Calculated properties

- MoOCl3 adsorbed on Mo(321): detailed balance with unit sticking on rev-vdW-DF2 (remark: this method missed its lab check on binding energies; some starts fell apart, so it may be short-lived) log10 of the thermal desorption rate constant k<sub>des</sub> in s⁻¹ at 200 °C -48.6, log10 of the thermal desorption rate constant k<sub>des</sub> in s⁻¹ at 300 °C -36.8, log10 of the thermal desorption rate constant k<sub>des</sub> in s⁻¹ at 400 °C -28.6
- HfSiO<sub>4</sub> (hafnium(IV) silicate) (I4<sub>1</sub>/amd), V<sub>Si</sub> defect, total magnetic moment 2 μB for q = 0 and 1 μB for q = -1: DD-r²SCAN (remark: the same atoms are lower as another defect; from an extrapolated curve; such barriers missed their lab check, and real ones can be far lower) classical electron trapping barrier from configuration-coordinate potential energy curves, defect charge 0 before capture 2.29 eV, classical barrier to hole trapping by the defect in charge state -1, from configuration-coordinate curves 0.77 eV
- CHC(O)CHCCHC adsorbed on Ru(0001): optB88-vdW//rev-vdW-DF2 (remark: the same calculation in rev-vdW-DF2 missed its lab check) E<sub>f</sub> [CH<sub>4</sub>(g)/H<sub>2</sub>O(g)/H<sub>2</sub>(g) reference] 6.20 eV
- 2H-aluminium nitride, (V<sub>Al</sub> + V<sub>N</sub>) complex, charge -2, atom: Al with 3 N at 1.90 to 1.91 Å, 1.8 Å from the defect: HSE06 ΔSCF on r²SCAN geometries (remark: such values missed their lab check, which had only other elements) Al 2p XPS chemical shift relative to the defect-free host -0.62 eV
- In-Ga-Zn oxide (amorphous, 1:1:4 metal atomic ratio), O atom (bonded to 3 In and 1 Zn; 3.46 Å from the defect) at interstitial H (charge -1; as H on metal; nearest metals Zn at 1.6 Å, Zn at 1.8 Å, In at 2.9 Å, Zn at 3.0 Å and In at 3.3 Å): HSE06 on r²SCAN geometries (remark: such values missed their lab check; a learned potential made the glass; usually not the lowest form at this charge) ¹⁷O quadrupolar coupling constant C_Q -2.64 MHz
- otherwise H-covered Si(001)-2×1, reaction SiH2Cl* + H* → SiH2* + HCl(g) (elimination from an adsorbed fragment; the group's Cl leaves with the other site's H) at the two atoms of one dimer (Ge-SiH2Cl and Ge-H), 2.36 nm² cell: RPBE//r²SCAN+rVV10 (remark: not checked against measurements) reaction energy including product desorption, at the best site found 1.65 eV
- pristine m-HfO<sub>2</sub>(-111) surface, band of the symmetric N-C stretch of CH3 bonded to N (mixed with the rock of CH3 bonded to N; one mode per cell) at the reacting site after the step SiMe3(NMe2) → SiMe3* + NMe2*, 1.3 nm² supercell: r²SCAN+rVV10 (remark: not checked against measurements; the product may have lower forms) per-cell infrared absorption intensity for light polarized normal to the surface 0.9 km/mol
- gaseous CrCl3, name: chromium trichloride: ωB97M-V//ωB97X-D3(BJ) (remark: not checked against measurements; unsure, as CCSD(T) disagrees) first adiabatic ionization energy 10.45 eV
- Pt<sub>3</sub>Ta (Pmmn), setting with a shortest and b longest: r²SCAN + Boltzmann transport with electron-phonon scattering (remark: this method missed its lab check on Hall coefficients for a constant mean free path; so anisotropic that a polycrystal's value can lie far from the mean) ordinary low-field Hall coefficient R<sub>H</sub> for B ∥ a at 295 K (negative for electrons) 13.1 ×10⁻¹⁰ m³/C, ordinary Hall coefficient for B ∥ b and ω<sub>cτ</sub> ≪ 1 at 295 K (R<sub>H</sub> < 0 for electrons) 7.00 ×10⁻¹⁰ m³/C, low-field ordinary Hall coeff. (295 K, B ∥ c, n-type negative) 4.70 ×10⁻¹⁰ m³/C, ordinary Hall coefficient R<sub>0</sub> in the weak-field limit at 295 K, averaged over directions (negative for electron-like carriers) 8.28 ×10⁻¹⁰ m³/C, μ<sub>Hall</sub> (295 K, e-ph scattering only, from direction-averaged quantities) 25 cm² V⁻¹ s⁻¹
- wurtzite AlN with Mg on 16.7% of the cation sites and Ta on 8.33% of the cation sites, (0001) film at -3% biaxial strain, one quasi-random Al36Mg8Ta4N48 cell, uniform polarization reversal through the layered hexagonal structure: DFT (PBEsol) (remark: the same calculation in r2SCAN+rVV10 missed its lab check; real films switch at far lower fields) intrinsic switching field from the maximum slope of the energy path, forward 41.4 MV/cm, backward-switching intrinsic E<sub>c</sub>, from the steepest gradient of the energy–polarization path 40.1 MV/cm
- an adlayer of atomic Si on Si-terminated Mo3Si(110), 1.35 nm² cell: r²SCAN+rVV10//rev-vdW-DF2 (remark: not checked against measurements; at best metastable in rev-vdW-DF2) mean formation energy per adsorbate at 20.7 per nm², against SiH<sub>4</sub>(g) and H<sub>2</sub>(g) 0.00 eV
- bare W(110), ordered monolayer of the sulfonic acid C8H18O3S (R-SO3H → RSO3* + ½ H2, R = octyl), 4.72 molecules per nm², 1 per cell: rev-vdW-DF2 (remark: this kind of calculation missed its lab check; such tilts were far too large) chain tilt angle from the surface normal 35 deg
- α-quartz SiO2 (P3221), As on Si's site next to a vacancy of O, net spin 0 μB at charge +1 and 1 μB at charge 0, in a metastable form at charge 0: HISS (remark: such values missed their lab check) vertical photoionization energy for electron emission from charge state 0 6.21 eV, vertical PL energy, valence band hole captured by the defect at q = 0 2.77 eV
- InGaZnO<sub>4</sub> (indium gallium zinc oxide) (P2/m), (Si<sub>Ga</sub> + O<sub>i</sub>) complex, Ga and Zn ordered in rows, charge +1, C1 but nearly Cs symmetry, atom: the defect's O, with 1 O, 1 Si and 1 In as neighbours: r2SCAN meta-GGA largest eigenvalue of the on-site force-constant matrix (all other atoms held fixed) 33.2 eV/Å², middle eigenvalue of the on-site force-constant matrix with all other atoms held fixed 22.1 eV/Å², lowest eigenvalue of the single-atom Hessian (all other atoms frozen) 4.93 eV/Å²
- gaseous SbCl2I⁺, doublet, cation of: dichloroiodoantimony: ωB97X-D3(BJ) harmonic normal-mode frequency no. 1 of 6 counted from the lowest 89 1/cm, harmonic normal-mode frequency no. 2 of 6 counted from the lowest 114 1/cm, harmonic normal-mode frequency no. 3 of 6 counted from the lowest 134 1/cm, harmonic normal-mode frequency no. 4 of 6 counted from the lowest 188 1/cm, harmonic normal-mode frequency no. 5 of 6 counted from the lowest 374 1/cm, harmonic normal-mode frequency no. 6 of 6 counted from the lowest 430 1/cm
- R-stacked bilayer MoS<sub>2</sub> halfway between the AbA BcB and AbA CaC stackings, stacking listed bottom to top, anions in uppercase, symmetric dual-gate doping, electronic temperature 300 K, fixed atomic positions: rev-vdW-DF2 with spin-orbit coupling (remark: not checked against measurements) change in electronic free energy on switching from AbA BcB stacking at a fixed doping of 3×10¹³ holes per square centimetre 17.36 meV per unit cell, change in electronic free energy on switching from AbA BcB stacking at a fixed doping of 1×10¹³ holes per square centimetre 16.68 meV per unit cell, change in electronic free energy on switching from AbA BcB stacking at a fixed doping of 0.3×10¹³ holes per square centimetre 16.37 meV per unit cell, electronic free energy relative to AbA BcB stacking with no carriers 16.23 meV per unit cell, F<sub>el</sub> − F<sub>el</sub>(AbA BcB) at 0.3×10¹³ electrons per cm² 16.24 meV per unit cell, F<sub>el</sub> − F<sub>el</sub>(AbA BcB) at 1×10¹³ electrons per cm² 16.26 meV per unit cell
- zinc-blende ZnTe, In<sub>Zn</sub> defect: DD-RSH-CAM (remark: spin-orbit coupling matters here, and is left out; this method missed its lab check) (+1/-1) transition level above the valence band 2.15 eV, (+1/-1) transition level below the conduction band 0.66 eV
- InGaZnO4 (R3m) with Lu on 25% of the In sites (3.1×10²¹ cm⁻³), crystal with Ga and Zn in separate layers, periodic array of neutral dopants, at the undoped r2SCAN lattice, no spin-orbit coupling: TASK on r²SCAN geometries (remark: not checked against measurements) valence-band shift ΔE<sub>v</sub> relative to the undoped crystal, aligned at the host cores -0.021 eV, unfolded spectral weight of the valence band maximum 99 %, percentage contribution of lutetium to the valence band maximum (VBM) 0.1 %, CBM energy of the doped crystal relative to the pristine CBM, after alignment at the host cores 0.272 eV, spectral weight P<sub>Km</sub>(k) of the conduction band edge state 95 %, Lu character of the CBM 2.3 %
- Cd at the symmetric [1-210] tilt grain boundary with (10-11) boundary plane in hcp Ti, Γ = 1/0.78 atoms/nm²: r2SCAN meta-GGA (remark: not checked against measurements; the host has moments that may be an artifact) solute segregation energy at the fracture surface, lowest-energy site of both surfaces, relative to a substitutional site in bulk Ti (negative means attraction to the surface) -0.93 eV
- WC (tungsten monocarbide) (P-6m2), unsupported Ø 1.09 nm nanowire with [2-1-10] axial orientation, made, wire stoichiometry W<sub>13</sub>C<sub>13</sub>, 26 atoms in the 1D unit cell: r2SCAN meta-GGA (remark: magnetic here, unlike the bulk, perhaps spuriously) average relaxation-induced bond strain with respect to the ideal as-cut geometry -2.3 %, greatest width of the nanowire between atomic centres 10.1 angstrom
- an N dangling bond (backed by two Si) near the interface of nitrided SiO2 on Si(110), 0.3 Å into the amorphous SiO2 from interface 2, total charge 0, reaction: N• + H2 → N-H + H: HISS + transition-state theory with a kT/h prefactor (remark: one path at one site in one model; the released atom ends up bonded, not free; not checked against measurements) log10 of the forward rate constant (s⁻¹) from the ZPE-corrected barrier at 125 °C 7.3, log10 of the forward rate constant (s⁻¹) from the ZPE-corrected barrier at 400 °C 9.8, log10 of the ZPE-corrected reverse rate constant in s⁻¹ at 125 °C -5.3, log10 of the ZPE-corrected reverse rate constant in s⁻¹ at 400 °C 2.4
- In-Ga-Zn oxide (amorphous, 5:1:6 metal atomic ratio), O atom (bonded to 3 In and 1 Zn; 3.69 Å from the defect) at an O vacancy (charge 0; the missing O was bonded to 2 In, 1 Ga and 1 Zn; nearest metals Ga at 1.6 Å, In at 1.8 Å, Zn at 2.3 Å, In at 2.7 Å and In at 3.5 Å): LAK on r²SCAN geometries (remark: such values missed their lab check; a learned potential made the glass) ¹⁷O quadrupolar coupling constant C_Q 2.34 MHz
- polar orthorhombic (Pca21) ZrO<sub>2</sub> with Nb on 3.12% of the cation sites and N on 1.56% of the anion sites, stress-free, one Zr<sub>31</sub>NbO<sub>63</sub>N SQS, monodomain, 1 = long axis, 3 = polarization direction with fluorite as the nonpolar reference: DFT-LDA (remark: not checked against measurements) elastic tensor component C<sub>11</sub> 402 GPa, elastic tensor component C<sub>22</sub> 394 GPa, elastic tensor component C<sub>33</sub> 378 GPa, elastic tensor component C<sub>23</sub> 134 GPa, elastic tensor component C<sub>13</sub> 128 GPa, elastic tensor component C<sub>12</sub> 164 GPa
- amorphous In-Ga-Zn oxide (In:Ga:Zn = 1:4:1), metal with a share of the trapped electrons at interstitial H (charge -1; with two electrons trapped on metals): LAK ΔSCF on r²SCAN geometries (remark: not checked against measurements; a learned potential made the glass; some sites may ionize in a larger cell; most sites include a lasting rearrangement of the glass; most sites are probably less stable than at charge +1) 1σ spread of the In 3d core-level binding-energy shift over 9 sites where that atom is In 0.30 eV